Simulation summary

| Crystal | Case | Theory | Remark | Result |
|---|---|---|---|---|
| HBr on fluorinated α-Al2O3(0001) with 15.3 bridging F/nm² | intact molecule, surface coverage 0.73 nm^-2 | r2SCAN+rVV10 | - | shortest nonbonded distance from adsorbate H to surface F 2.36 Å; largest change in Br-H bond length on adsorption 0.001 Å |
| SiOCH model surface of methylated a-SiO2 (2.8 Si-CH3/nm², 1.4 OH/nm²) | reaction C4H12NSi* + NH3 → C4H14N2Si + H* at a full inhibitor layer of bis(dimethylamino)dimethylsilane (bound by SiMe2(NMe2)2 + H* → SiC4H12N* + C2H7N; 0.7 per nm²), 10 Pa gas pressure, 1.45 nm² cell | transition-state theory on ωB97M-V//r2SCAN+rVV10 | r2SCAN+rVV10 missed its lab check on layers' densities and losses; one patch of a glass that a learned potential made; the slab may have a lower form | Arrhenius activation energy of the reaction from the adsorbed state (250 °C) 1.53 eV; log10 of the rate constant of the reaction from the adsorbed state in s⁻¹ (250 °C) -5.2; log10 of the reverse rate constant in s⁻¹ (250 °C) 3.1; Arrhenius activation energy of desorption of the gaseous product (250 °C) 0.81 eV; log10 of the rate constant of desorption of the gaseous product in s⁻¹ (250 °C) 10.9; log10 of the reaction probability per collision (250 °C) -16.8 |
| a-InGaZnO4 (6.9 OH/nm²) | reaction O-H* + HfCl4 → O-HfCl3* + HCl, surface cell area 1.16 nm² | optB88-vdW//r2SCAN+rVV10 | not checked against measurements; one patch of a glass that a learned potential made; the slab has a lower form | reaction energy (from the separated reactants to the adsorbed products) -1.82 eV; reaction energy (from the separated reactants to the separated products) -1.34 eV; desorption energy of the gaseous product 0.49 eV |
| β-Si3N4(0001) with 6.0 NH2 and 6.0 NH per nm² | reaction N-GaMe2* + NH3 → N-GaMe(NH2)* + CH4 (co-reactant's ligand exchange; following N-H* + GaMe3 → N-GaMe2* + CH4; the grafted Ga is bonded to one N and one NH2 of the surface), 1.50 nm² cell | r2SCAN+rVV10 | - | zero-point correction to the activation barrier (from the adsorbed state) -0.18 eV; zero-point correction to the transition-state energy (relative to the separated reactants) -0.10 eV; zero-point correction to the adsorption energy before reaction 0.08 eV; zero-point correction to the reaction energy (from the separated reactants to the separated products) 0.00 eV |
| a regular As-As bond near the interface of Al2O3 on As-terminated In0.5Ga0.5As(001) | 1.2 Å into the In0.5Ga0.5As from interface 2, the lower As-terminated (001) face of In0.5Ga0.5As against Al2O3, total charge 0, reaction: As-As + H2O → As-OH + H-As | HISS | one path at one site in one model; an end point may not be fully relaxed; more than one step, with one saddle converged; not checked against measurements | energy of the transition state relative to the neutral site alone and H2O in the gas 0.67 eV |
| gaseous Ru(NH2)2(tmm)(CO)2 | tmm: trimethylenemethane | ωB97X-D3(BJ) | a species has a lower, rearranged form | dipole moment 1.76 D |
| substitutional nitrogen impurity (N_O) in amorphous In2O3 | O site, originally CN = 3 with r(O–In) = 2.09, 2.14, 2.17 Å, EC − EF = 0, w.r.t. ½N2 and ½O2 | r2SCAN | a learned potential made the glass; not checked against measurements, and a related check on crystals missed; one site in one model | formation energy (charge +1) 4.05 eV; formation energy (charge -1) 4.54 eV |
| SiF3I adsorbed on Si-terminated TaSi2(10-12) | - | rev-vdW-DF2 | - | longest F-Si bond length within the adsorbate 1.59 Å; Si-I bond length within the adsorbate 2.41 Å |